{"compound": "alpha-Bi2O3", "system": "(001)-plane biaxial strain: -0.8%", "experiment": "unstrained Bi2O3 (P21/c): static permittivity = 40", "method": "GGA-PBEsol", "static relative permittivity": 34}
{"compound": "La3As2S", "space_group": "Immm", "method": "GGA-PBEsol", "remark": "without LO-TO splitting", "maximum zone-center phonon frequency (no LO-TO splitting) [cm-1]": 222}
{"compound": "SrSe", "space_group": "P6_3/mmc", "method": "PET-OMAD-S (machine-learned potential)", "remark": "without LO-TO splitting", "maximum zone-center phonon frequency (no LO-TO splitting) [cm-1]": 180}
{"compound": "Ca2RuIrGaSi", "space_group": "Pmm2", "method": "PBEsol+DMFT", "maximum long-time d-shell magnetic moment in the paramagnetic phase [μB]": 0.000, "max. instantaneous d moment [μB]": 1.388, "quasiparticle mass enhancement": 1.043}
{"compound": "SnSi3", "space_group": "P3m1", "system": "at 1 GPa", "method": "r²SCANh", "theoretical minimum vertical band gap [eV]": 0.845}
{"compound": "ZrIrRhNi", "space_group": "Pmmm", "method": "r²SCAN+rVV10", "theoretical band-gap energy [eV]": 0.0}
{"compound": "Hf2Ti2CN3", "space_group": "P4mm", "method": "vdW-DF3-opt2", "volume [A^3/atom]": 11}
{"compound": "TiPtCuAl", "space_group": "F-43m", "method": "MS2", "theoretical band-gap energy [eV]": 0.0}
{"compound": "Mg2Zn2S3Se", "space_group": "P3m1", "system": "uniaxially strained by -1% along [11-20]", "method": "PET-OMat-S (machine-learned potential)", "volume [A^3/atom]": 22}
{"compound": "VNi", "space_group": "P4/mmm", "method": "HISS+SOC", "near-Fermi-level density of states (DOS, window half-width ≈ 0.2 eV) [states/eV per atom]": 0.560, "average Fermi velocity [10⁵ m/s]": 5.302}
{"compound": "La2In3Ge", "space_group": "Pmm2", "method": "GGA-PBEsol", "remark": "without LO-TO splitting", "maximum zone-center phonon frequency (no LO-TO splitting) [cm-1]": 203}
{"compound": "VTi2Se6", "space_group": "R-3", "method": "r²SCAN+D3(BJ)", "ΔHf [eV/atom]": -1.1}
{"compound": "TiIn6", "space_group": "Fm-3m", "method": "HSE", "theoretical band-gap energy [eV]": 0.0}
{"compound": "CaMg5P4", "space_group": "P-3m1", "method": "PET-OMat-S (machine-learned potential)", "ΔHf [eV/atom]": -0.8}
{"compound": "VPd2Au", "space_group": "P4/mmm", "method": "r²SCAN", "a [Å]": 2.762, "c-axis length [Å]": 7.896, "crystallographic density Dx [g/cm³]": 12.70, "⟨dNN⟩ [Å]": 2.674, "minimum first-shell coordination distance d_min of Au [Å]": 2.762, "d_max from Au to its first coordination shell [Å]": 2.916}
{"compound": "AgGaGeSe4", "space_group": "I-4", "method": "r²SCAN", "frequency of the lowest Γ-point optical mode (negative values denote imaginary frequencies) [cm-1]": 48.52, "average electronic part of the relative permittivity": 7.551, "directionally averaged long-wavelength refractive index": 2.748}
{"compound": "InSBr", "space_group": "C2/m", "method": "HSE06+D3", "average of the 4 shortest interatomic distances from the In site [Å]": 2.529}
{"compound": "NaInTe2", "space_group": "I-42d", "method": "GGA-PBEsol", "average electron effective mass [m_e]": 0.19}
{"compound": "Li2MgHgN2", "space_group": "R3m", "method": "r²SCAN", "volume [A^3/atom]": 12}
{"compound": "ZnTe", "space_group": "F-43m", "system": "+0.75% biaxial strain in the (111) plane", "experiment": "unstrained ZnTe (F-43m): band gap = 2.2 eV (approximate)", "method": "DSH", "theoretical minimum vertical band gap [eV]": 2.348}
{"compound": "Rb2CaMgF6", "space_group": "Fm-3m", "method": "PET-MAD-S 1.6 (machine-learned potential)", "volume [A^3/atom]": 15}
{"compound": "RbAgF2", "space_group": "R-3m", "method": "HSE", "theoretical band-gap energy [eV]": 4.2}
{"compound": "TiAu4", "space_group": "I4/m", "method": "BEEF-vdW", "volume [A^3/atom]": 18}
{"compound": "CaAgYZn", "space_group": "P4mm", "method": "GGA-PBEsol", "ΔHf [eV/atom]": -0.3}
{"compound": "IrPd3In4", "space_group": "P4/mmm", "method": "r²SCAN", "ΔHf [eV/atom]": -0.5}
{"compound": "BaSrFe2C6", "space_group": "Fm-3m", "method": "GGA-PBEsol", "frequency of the lowest Γ-point optical mode (negative values denote imaginary frequencies) [cm-1]": -215.6}
{"compound": "K2Ga2S3Te", "space_group": "P3m1", "system": "at 1 GPa", "method": "rVV10", "volume [A^3/atom]": 30}
{"compound": "Hf3SnS8", "space_group": "P2", "method": "GGA-PBEsol", "volume [A^3/atom]": 21}
{"compound": "AuCuGa2O4", "space_group": "P-6m2", "method": "GGA-PBEsol", "frequency of the lowest Γ-point optical mode (negative values denote imaginary frequencies) [cm-1]": 50.22}
{"compound": "Pt3Pd3Ge2Si", "space_group": "Amm2", "method": "WC", "remark": "doubtful: it includes the strain energy of another functional's geometry", "ΔHf [eV/atom]": -0.6}
{"compound": "BaSr5Ni2O8", "space_group": "C2", "method": "HSE", "volume [A^3/atom]": 16}
{"compound": "GeSi2", "space_group": "I-4m2", "system": "(001)-plane biaxial strain: -3%", "method": "GFN1-xTB (tight binding)", "remark": "doubtful: the gap is so narrow that the bands may be crossed or inverted", "theoretical band-gap energy [eV]": 0.1}